Calculated properties

| Crystal | Symmetry | Case | Method | Result |
|---|---|---|---|---|
| SiO$_{2}$ with the ATS framework at 380 K and 1 bar | - | single-component Cl$_{2}$ | VASP (rev-vdW-DF2) | −ΔH$_{ads}$ 28.1 kJ/mol; intracrystalline diffusion barrier 2.04 RT |
| rocksalt LuS (100) surface | #225 | - | r2SCAN+rVV10 | γ$_{surf}$ 0.85 J/m2 |